Calculated properties

TiSi (Pnma) (0.2 at.% excess Ti) was studied in RPBE + dilute-defect thermodynamics (remark: the same calculation in r2SCAN missed its lab check on diffusion in compounds; a lower path may exist), where its effective activation energy at 300 °C of diffusion by the Si antisite-vacancy pair, formation plus migration (along b) equals 11.91 eV.
Within transition-state theory on rev-vdW-DF2//r2SCAN+rVV10, the reaction O-H* + MoF6 → O-MoF5* + HF at a full inhibitor layer of ethanol (bound by EtOH + OH* → C2H5O* + H2O; 5.4 per nm²) on amorphous Al$_2$O$_3$ film surface with an areal OH density of 7.2/nm² (1.11 nm² periodic slab, gas held at 10 Pa) (remark: not checked against measurements; from a constrained structure, not a true saddle; one patch of a glass that a learned potential made; the slab has a lower form; with estimated vibrations) is found to have a log10 of the net rate per site in s⁻¹, ignoring competing reactions (250 °C) of -4.2, a log10 of the net rate per site in s⁻¹, ignoring competing reactions (400 °C) of -3.6 and a log10 of the net rate per site in s⁻¹, ignoring competing reactions (550 °C) of -3.1.
Within rev-vdW-DF2, CH$_2$/θ-CuAl$_2$(001) (Al termination, CH$_3$ precoverage 4.1 nm⁻²) (simulation cell of 1.46 nm² in the surface plane) (remark: the surface itself rearranges) is found to have a net Bader charge on the adsorbate of -1.40 e, a work function change on adsorption of 0.01 eV and a highest harmonic wavenumber of the adsorbate of 2984 cm-1.
Pca2₁ HfO$_2$ with Ca on 3.12% and Nb on 6.25% of the cation sites (zero stress, one Hf$_{29}$Nb$_2$CaO$_{64}$ special quasirandom structure (SQS)) was studied in r2SCAN+rVV10, where its mean static permittivity (at fixed strain) equals 22.0, its static permittivity along the long axis a (at fixed strain) equals 19.7, its static permittivity along b (at fixed strain) equals 24.1 and its static permittivity along the polar axis c (at fixed strain) equals 22.2.
Within r²SCAN, an In atom (bonded to 5 O; 3.99 Å from the defect) at interstitial H (charge -1; as a hydroxyl; nearest metals Ga at 2.3 Å, In at 2.5 Å, In at 2.8 Å, In at 3.1 Å and In at 3.4 Å) in amorphous In-Ga oxide (In:Ga = 1:1) (remark: not checked against measurements; a learned potential made the glass; metals trap two of the electrons, and in HSE06 such forms are almost never as stable as charge +1; includes a lasting rearrangement of the glass; without the cell's charged background, about 0.2 eV higher per unit of positive charge; with the core hole its sign may differ) is found to have an initial-state In 1s binding-energy shift (relative to its element's mean in the defect-free film) of -0.29 eV and an initial-state In 1s binding-energy shift (relative to the same atom without the defect) of 0.20 eV.
Interstitial hydrogen in nickel monoaluminide (No. 221) (p(H$_2$) = 1 bar, compound formation neglected) was studied in PBEsol on rescaled r2SCAN geometries (remark: not checked against measurements), where its log10 of the solubility in H atoms per host atom (100 °C) equals -10.5, its log10 of the solubility in H atoms per host atom (400 °C) equals -7.2 and its log10 of the solubility in H atoms per host atom (800 °C) equals -5.7.
the reaction Al(hfac)(CH3)2* → Al(CH3)2* + hfac* on Ru(0001) (hfac: hexafluoroacetylacetonate) was studied in optB88-vdW//rev-vdW-DF2 (remark: the same calculation in rev-vdW-DF2 missed its lab check; only an estimate, as no saddle converged; further bonds break past the saddle), where its activation barrier from the adsorbed reactant equals 0.95 eV and its energy of the transition state relative to the gas-phase reactant equals -1.79 eV.
Within r2SCAN ΔSCF on HSE06 geometries, an O atom (bonded to 1 Si at 1.62 Å and 1 Hf at 2.03 Å with an angle of 124°; 2.9 Å from the defect's centre; 0.8 Å into the amorphous HfO2 from the SiO2/HfO2 interface nearest the channel's upper face) at an O vacancy (charge 0; 1.6 Å into the amorphous SiO2 from the SiO2/HfO2 interface nearest the channel's upper face) in a stack of HfO$_2$-on-SiO$_2$ dielectric stack on the (110) surface of silicon (remark: atoms' shifts narrowly missed their lab check; one small model of the interface) is found to have a core-level O 1s binding-energy shift (relative to the same atom without the defect) of 0.10 eV.
Within r²SCAN, the (411) TB in β-Sn (remark: r2SCAN puts another bulk phase lower) is found to have a shortest Sn-Sn distance of 2.95 Å.
An N atom (in C4H13HfN2; bonded to 2 C and Hf, and to Hf of the surface) of the adsorbed product of the step O-Hf(NMe2)3* → O-HfH(NMe2)2* + MeN=CH2 (earlier: Hf(NMe2)4 binds at O-H and loses NMe2 as HNMe2) on hydroxylated monoclinic HfO2(-111), with 2.3 terminal OH and 2.3 bridging OH per nm² (coverage 0.76 per nm²) was studied in r2SCAN+rVV10 (remark: the product may have lower forms), where its shortest bond length N-C equals 1.47 Å, its longest bond length N-C equals 1.48 Å, its bond length N-Hf equals 2.16 Å, its bond length N-Hf (to the surface) equals 2.39 Å and its height above the adsorbate-free surface's top heavy atom equals 0.6 Å.
a polar tetragonal (P4mm) PbZr$_{0.5}$Ti$_{0.5}$O$_3$(001) slab between the (001) faces of two short-circuited aluminum electrodes (17 cation planes thick, ending in PbO, ordered alloy, fcc Al strained to fit the film, abrupt single-domain model) was studied in TASK on r2SCAN+rVV10 geometries (remark: the same calculation in HSE06 missed its lab check; an electrode reconstructed), where its electron barrier (interface that the polarization points away from) equals 1.41 eV, its electron barrier (interface that the polarization points toward) equals 0.54 eV, its hole barrier (interface that the polarization points away from) equals 2.01 eV and its hole barrier (interface that the polarization points toward) equals 2.88 eV.
Within PBE0-D3(BJ)//ωB97X-D3(BJ), PbF$_2$⁺ formation from gas-phase PbF$_3$ (e⁻ + PbF$_3$ → PbF$_2$⁺ + F + 2e⁻) (remark: not checked against measurements) is found to have a thermochemical threshold energy at 0 K of 12.74 eV.
The (111) intrinsic stacking fault in indium antimonide (No. 216) (stretched by 3% perpendicular to the plane, with the work term for that constant stress included) was studied in LDA on r2SCAN geometries, where its step in an electron's potential energy across the fault (going towards the cation face) equals -0.010 eV.
Within HSE, C on O's site next to Si on Hf's site in HfZrO4 (Pc) (an ordered alloy, in its lowest form at each charge) (remark: not checked against measurements) is found to have a relaxation volume (charge -2, Fermi level at the valence band top) of 9.0 Å³, a relaxation volume (charge -2, Fermi level at the conduction band bottom) of 5.5 Å³, a slope of the formation energy with tensile biaxial strain in the (001) plane (charge -2, Fermi level at the valence band top) of -190 meV/% and a slope of the formation energy with tensile strain under uniaxial stress along [100] (charge -2, Fermi level at the valence band top) of -27 meV/%.
Substitutional arsenic on the zirconium site in polar orthorhombic zirconia was studied in HSE, where its distance from the As atom to its nearest neighbour, O (charge +1) equals 1.78 Å, its displacement of the As atom from the lattice site (charge +1) equals 0.28 Å, its distance from the As atom to its nearest neighbour, O (charge -1) equals 1.82 Å and its displacement of the As atom from the lattice site (charge -1) equals 0.42 Å.
Within HSE06 ΔSCF on r2SCAN geometries, an O atom (neighbours Ga at 1.83 Å (which has 4 O), Ga at 1.85 Å (4 O), In at 2.30 Å (3 O); 2.96 Å from the defect) at an O vacancy holding one H (charge -1; as H on metal; the missing O was bonded to 2 In and 1 Zn; nearest metals In at 1.9 Å, In at 2.0 Å, In at 2.6 Å, Ga at 3.2 Å and Ga at 3.3 Å) in a-InGaZnO$_4$ (cooling rate 270 K/ps) (remark: not checked against measurements; a learned potential made the glass; metals trap two of the electrons, and in HSE06 such forms are almost never as stable as charge +1; includes a lasting rearrangement of the glass; without the cell's charged background, about 0.2 eV higher per unit of positive charge) is found to have a core-level O 1s binding-energy shift (relative to its element's mean in the defect-free film) of 0.28 eV.
Substitutional iron on the indium site in ordered In$_{0.125}$Al$_{0.875}$N (No. 8) (chemically ordered alloy) was studied in r2SCAN with HSE06 band edges (remark: such peaks were too low in GaN; this method missed its lab check on levels), where its emission peak if radiative (electron capture at charge +1) equals 3.06 eV.
The reaction HfCp2Me2 → Hf(C5H5)2Me* + Me* (HfCp2Me2 = bis(cyclopentadienyl)dimethylhafnium) at a full inhibitor layer of trimethoxy(propyl)silane (bound by Si(nPr)(OMe)3 → SiC5H13O2* + CH2O* + ½ H2; 2.0 per nm²) on bare W(110) surface (lateral cell area: 1.48 nm²) was studied in optB88-vdW//r2SCAN+rVV10 (remark: not checked against measurements; a product has no bond to the surface, and might desorb; the inhibitors move aside, over an unknown barrier), where its reaction energy (from the separated reactants to the adsorbed products) equals -0.12 eV.
A C atom (bonded to H and 2 C; C-C 1.38 to 1.39 Å; one of 2 alike) of gaseous benzaldehyde (isolated molecule) was studied in PBEsol ΔSCF on r2SCAN+rVV10 geometries, where its core-level C 1s binding energy (from the vacuum level, calibrated to one measured line) equals 290.81 eV and its core-level C 1s binding-energy shift (relative to C bonded to 4 H in gaseous CH4) equals -0.03 eV.
the CH$_2$C(O)CHCCH–ScSi(010) adsorption system (scandium/silicon surface termination, Miller indices in the c < a < b setting) was studied in rev-vdW-DF2, where its net Bader charge on the adsorbate equals -2.98 e, its work function change on adsorption (one adsorbate per 1.16 nm²) equals 0.51 eV and its highest harmonic wavenumber of the adsorbate equals 3114 cm-1.
Within r²SCAN, an extra Cu atom in amorphous SiOCN with 11% H (charge +2, mean over cells' lowest sites) (remark: this method missed its lab check; the glass is a bond-switching model) is found to have a distance from Cu to its nearest atom of 1.98 Å.
Within rev-vdW-DF2, the N-terminated (10$\bar{1}$1) surface of epsilon-phase TaN containing one C-on-Ta point defect at a depth of 3.7 Å (C moves off-site on relaxation) (remark: this method missed its lab check on pure metals; metastable, as a structure with a displaced host atom lies over 1 eV lower) is found to have a substitution energy (C taken from gaseous CH4 minus 2 H2, Ta returned to solid Ta) of 8.44 eV.
the aqueous cleavage of the Ge-Ge bond of GeH2(GeH3)-GeH3 (a cluster model of germanium) by two HF (direct mechanism with no adduct intermediate, 3 additional explicit waters, preformed etchant complex at 1 mol/L) was studied in LC-ωPBE-D3(BJ)/SMD//B3LYP-D4 (remark: this method missed its lab check; ωB97M-V's barriers for Ge and SiGe are far above those from measured etch rates), where its Gibbs energy barrier at 25 °C (largest rise from the reactants or any minimum reached first) equals 175.0 kJ/mol and its log10 of the Eyring rate per bond in s⁻¹ (25 °C, 1 mol/L of preassociated etchant) equals -17.9.
wurtzite Al0.67Sc0.33N with Y on 16.7% of the cation sites ((0001) film at -1% biaxial strain, one quasi-random Al24Sc16Y8N48 cell, single domain) was studied in r2SCAN+rVV10 (remark: not checked against measurements), where its piezoelectric constant e33 equals 2.62 C/m², its piezoelectric constant e31 equals -0.83 C/m², its piezoelectric constant e15 equals -0.32 C/m² and its piezoelectric constant e31,f of a clamped film equals -2.73 C/m².